DFT-HSE06 predicts that Pb₃ZnSTeSe₂ in Amm2, orthorhombic (remark: doubtful: the cell and its end members may not have kept one structure) has a ΔH_mix relative to Pb₃ZnSTe₃ (Amm2) and Pb₃ZnSSe₃ (Amm2) of 29.11 meV atom⁻¹.